{"compound": "O interstitial near the amorphous Al₂O₃/amorphous InGaZnO₄ interface", "system": "3.9 Å into the amorphous InGaZnO4 from interface 1, bonded to 1 Ga + 2 O at charge +2, bonded to 1 Ga + 2 In at charge -2", "method": "TASK", "remark": "one site in one model; a metastable level in HSE06; the glass itself may hold the carrier; the same calculation in HSE06 missed its lab check", "thermodynamic charge-state transition energy (0/-1) measured from the valence band top of amorphous InGaZnO₄ [eV]": 0.58, "thermodynamic charge-state transition energy (-1/-2) measured from the valence band top of amorphous InGaZnO₄ [eV]": 0.63}
{"compound": "N_O with an additional F near the a-SiO₂/a-InGaZnO₄ interface, model 2", "system": "within non-crystalline InGaZnO₄, 3.5 Å from interface no. 1", "method": "DFT-r2SCAN", "remark": "one site in one model; the glass itself may hold the carrier; includes a wider rearrangement of the stack; the same calculation in HSE06 missed its lab check", "thermodynamic charge-state transition energy (+1/-2) measured from the valence band top of amorphous InGaZnO₄ [eV]": 1.32}
{"compound": "H interstitial near the amorphous HfO₂/amorphous InGaZnO₄ interface", "system": "amorphous InGaZnO₄ layer, 1.0 Å away from interface 2, bonded to 1 oxygen when the charge is +1, and to 1 hafnium and 2 zinc when it is -1", "method": "DFT-HSE06", "remark": "one site in one model; one charge is only metastable; this method missed its lab check", "thermodynamic charge-state transition energy (+1/-1) measured from the valence band top of amorphous InGaZnO₄ [eV]": 4.08, "trap depth below the conduction band of amorphous InGaZnO₄, +1/-1 transition [eV]": -1.46, "thermodynamic charge-state transition energy (+1/-1) measured from the valence band top of amorphous HfO₂ [eV]": 3.55, "trap depth below the conduction band of amorphous HfO₂, +1/-1 transition [eV]": 2.01}